Computed values

Formula	Case	Functional	Remark	Transition level above valence band of amorphous InGaZnO4 (+1/0) [eV]
substitutional W on the Ga site plus added H near the a-SiO$_{2}$/a-InGaZnO$_{4}$ heterointerface (interface model 2)	1.8 Å into the a-InGaZnO$_{4}$ from interface 1	HISS	one site in one model; one charge is only metastable; the glass itself may hold the carrier; the passivant doesn't stay bonded at the defect; includes a wider rearrangement of the stack; not checked against measurements	4.06